DFT results

| formula | space group | system | functional | remark | ΔE vs. FM start [meV per Mn atom] |
|---|---|---|---|---|---|
| Mn2P | P-62m | no spin | PBEsol | - | 80.28 |
| Na2MnCl4 | Pbam, #55 | spin-restricted | RPBE | - | 3199 |
| ordered Ba0.5Sr0.5MnO3 | P-6m2, #187 | spin-restricted | PBEsol | - | 437.9 |
| Y2Mn2O7 | Fd-3m, #227 | spin-restricted | PBE+U | doubtful: it includes the strain energy of another functional's geometry | 2952 |
| ordered MnS0.5Se0.5 | R-3m, #166 | spin-restricted | RPBE | doubtful: it includes the strain energy of another functional's geometry | 974.9 |
| HgMn3Te4 | P-3m1 | spins alternating (10-10) planes | rSCAN | doubtful: it includes the strain energy of another functional's geometry | -23.68 |
| ordered MnSe0.5Te0.5 | R3m, #160 | ferromagnetic (10-10) planes stacked antiferromagnetically | PBE | doubtful: it includes the strain energy of another functional's geometry | -217.3 |
| MnSeO4 (manganese(II) selenate) | Cmcm, #63 | ferromagnetic (001) planes stacked antiferromagnetically | WC | doubtful: it includes the strain energy of another functional's geometry | -52.46 |